Simulation summary

Within PBE, the (11-20) face of rhombohedral PbCdSeTe (R3m) (t_film = 6.5 Å) is found to have an EA of 3.33 eV.
Within PBEsol, the (010) face of monoclinic MgCdZn2O4 (Cm) (t_film = 8.3 Å) is found to have an EA of 4.43 eV.
The (11-20) face of rhombohedral Ga2Al3P4As (R3m) (t_film = 3.9 Å) was studied in vdW-DF-C09, where its EA equals 3.64 eV.
A neutral Bi antisite on the Sb site (Bi_Sb) in a sheet of BiSbTe3 (periodic cell with 20 atoms) was studied in PBE+D3(BJ), where its EA equals 4.13 eV.
Within PBE, the (100) face of orthorhombic bismuth triselenide (Bi2Se3) (Pnma) (t_film = 11.7 Å) is found to have an EA of 4.37 eV.
Within PBE+D3, an isolated sheet of monoclinic arsenic(III) telluride (As2Te3) (C2/m) (2-layer stack) is found to have an EA of 4.18 eV.
Within PBEsol, the (001) surface of diamond-cubic Ge (Fd-3m) (14.4 Å film, hydrogen-capped) is found to have an EA of 3.75 eV.
Within PBEsol, an isolated sheet of W3SeS5 (remark: doubtful) is found to have an EA of 3.86 eV.
The (11-20) surface of Al3Sb2As (P3m1) (8.6 Å film) was studied in HSE06@PBE, where its EA equals 3.88 eV.
The (010) surface of HfTiO4 (P21212) (10.1 Å film) was studied in r²SCAN, where its EA equals 3.81 eV.
The (100) face of orthorhombic ordered In0.5Ga0.5Sb (Pmn2_1) (t_film = 6.7 Å) was studied in PBEsol, where its EA equals 4.47 eV.
An isolated sheet of trigonal ordered GaTe0.5Se0.5 (P3m1) (3-layer stack) was studied in PBE+D3(BJ) (remark: doubtful), where its EA equals 4.39 eV.
The (100) surface of In2GaAs3 (Imm2) (8.4 Å film) was studied in PBEsol, where its EA equals 3.98 eV.
The (010) face of orthorhombic Cd2HgSeTe2 (Imm2) (t_film = 6.9 Å) was studied in PBE, where its EA equals 4.16 eV.
The (001) surface of cubic RbBH4 (F-43m) (10.4 Å film) was studied in PBE, where its EA equals 0.95 eV.
Within PBE, the (010) face of monoclinic Pb6SeS5 (C2/m) (t_film = 19.2 Å) is found to have an EA of 4.06 eV.